Calculations on Ni(EtCp)2 adsorbed on Ni(111) with rev-vdW-DF2 yield a smallest bond length between C of the adsorbate and Ni of the surface of 2.07 Å, a max. C-C bond length (adsorbate) of 1.53 Å and a longest Ni–C bond in the adsorbed species of 2.32 Å.